Calculations on a vacuum-separated Hf0.5Zr0.5O2 (110) slab containing 6 cation planes and constructed from the tetragonal structure (space group P42/nmc) (indexed on a 3.6 × 3.6 × 5.2 Å cell, Hf and Zr in alternate planes, at -3% biaxial strain, bare) with r²SCAN+rVV10 (remark: not checked against measurements; it may have no barrier to the lower form; only metastable) yield an effective co-ordination number of cation layer 1, counting inwards from each face and averaging the two of 4.9, an effective co-ordination number of cation layer 2, counting inwards from each face and averaging the two of 6.65 and an effective co-ordination number of cation layer 3, counting inwards from each face and averaging the two of 7.1.
Calculations on a vacuum-separated HfO2 (001) slab containing 2 cation planes and constructed from the tetragonal structure (space group P42/nmc) (indexed on a 3.6 × 3.6 × 5.2 Å cell, in-plane lattice relaxed, with areas as cut, bare, held to its symmetry) with r²SCAN+rVV10 (remark: not checked against measurements; keeps its phase only while its symmetry is held) yield an effective co-ordination number of cation layer 1, counting inwards from each face and averaging the two of 4.9.
Calculations on a freestanding (001)-oriented ZrO2 thin film 6 cation layers thick, cut from the ferroelectric orthorhombic Pca2_1 phase (polar axis c, at +1.5% biaxial strain, with 1 × (OH⁻ added on the positive face and H⁺ added on the negative face) per 27 Å² cell) with r²SCAN+rVV10 (remark: not checked against measurements) yield an ECoN in cation layer 1 (numbered from the positive face of the polarization) of 5.5, an ECoN in cation layer 2 (numbered from the positive face of the polarization) of 6.8, an ECoN in cation layer 3 (numbered from the positive face of the polarization) of 6.7, an ECoN in cation layer 4 (numbered from the positive face of the polarization) of 6.8, an ECoN in cation layer 5 (numbered from the positive face of the polarization) of 6.5 and an ECoN in cation layer 6 (numbered from the positive face of the polarization) of 5.6.